Simulation summary

Compound; Case; Functional; Remark; Harmonic wavenumber [1/cm]
a-SiO₂ with 4.1 surface OH sites per nm²; "band of the twist of CH2 bonded to two C (mixed with the twist of CH2 bonded to C and N; the higher in wavenumber of 2 such; one mode per cell) at the reacting site after the step O-H* + SiMe3(NC4H8) → O-SiMe2(NC4H8)* + CH4, supercell cross-section 1.5 nm²"; r²SCAN+rVV10; "such values missed their lab check in r2SCAN+rVV10; one small patch, and a learned potential made the glass; the product may have lower forms"; 1197